Calculated properties

When an Al vacancy near the interface of pseudomorphic Al0.25Ga0.75N on GaN(0001) (4.2 Å deep on the Al0.25Ga0.75N side of interface 1 with Ga-polar (0001) GaN, 4 N neighbours) is calculated with HSE06 hybrid DFT (remark: one site in one model), the total spin magnetic moment (q = -1) is 2 μB, the d(N–N), shortest across the vacancy in the -1 charge state is 3.43 Å and the largest Hirshfeld-projected spin on any one atom, an N atom, charge state -1 is 0.74 μB.